Calculated properties

## RbKO2 (Aem2), 1 + 1 superlattice
mBEEF results
E_f: -1.23 eV per atom

## InAu2Sb (Amm2, #38)
PET-OMAD-S (machine-learned potential) results
E_f: -0.13 eV per atom

## Hf2Ti2In2AlGa (Pmm2, #25), 1:1 superlattice
HSE06 hybrid DFT results
E_f: -0.33 eV per atom

## Mo2IrCo (I4/mmm, #139)
DFT-LDA results
remark: doubtful: it includes the strain energy of another functional's geometry
E_f: -0.17 eV per atom

## LaAg2Al2 (I4/mmm, #139)
r2SCAN meta-GGA results
E_f: -0.38 eV per atom

## Nb3TaTiMo2 (R-3m, #166), 2:2 superlattice
PET-OMat-S (machine-learned potential) results
E_f: -0.07 eV per atom

## Fe2In (P-3m1)
PET-OMat-S (machine-learned potential) results
E_f: 0.20 eV per atom

## Sr2CuBi (Fm-3m, #225)
DFT-LDA results
remark: doubtful: it includes the strain energy of another functional's geometry
E_f: -0.45 eV per atom

## LiCoIrSi (F-43m, #216), 1:1 superlattice
GGA-PBEsol results
E_f: -0.58 eV per atom

## MgZnPd6Cu4 (P-3m1, #164), 2:2 superlattice
MS-B86bl results
remark: doubtful: it includes the strain energy of another functional's geometry
E_f: -0.34 eV per atom

## HfTiI5Br (Cm, #8), 1:1 superlattice
rev-vdW-DF2 results
E_f: -1.26 eV per atom

## MoSi2-type Ti2Zn (I4/mmm, #139)
HSE06 hybrid DFT results
remark: doubtful: it includes the strain energy of another functional's geometry
E_f: -0.16 eV per atom